Calculated properties

1. Nb3N in Pnma, Ti atom occupying a Nb lattice site (TiNb) (14-fold site), site fraction 1/24: N12 density of states within about 0.4 eV of the Fermi level 0.588 states/eV per atom